DFT results

Formula  Case  Method  Remark  Energy of reaction for ligand uptake [eV]
chlorinated m-HfO2(-111) with 9.2 Cl/nm²  reaction HfI3* + Cl* + HI(g) → HfI4* + HCl(g) at a top Hf atom (originally bonded to 4 O and 3 Cl), surface area of 1.31 nm² per cell  rev-vdW-DF2//r2SCAN+rVV10  not checked against measurements; includes the strain of a crowded layer; may include a rearrangement of the surface  0.13
fluorinated alpha-Al2O3(0001), 15.3 F/nm²  reaction Al(C2H5)* + F* + Zn(C2H5)2(g) → Al(C2H5)2* + ZnF(C2H5)(g) at a top Al atom (originally bonded to 3 O and 3 F), surface area of 1.37 nm² per cell  HSE06-D3(BJ)//r2SCAN+rVV10  not checked against measurements  2.12
amorphous-state AlF3  reaction Al* + F* + Sn(acac)2(g) → Al(acac)* + SnF(acac)(g) at a top Al atom (originally bonded to 5 F), surface area of 1.39 nm² per cell  r2SCAN+rVV10  not checked against measurements; one site of one small amorphous model  -0.70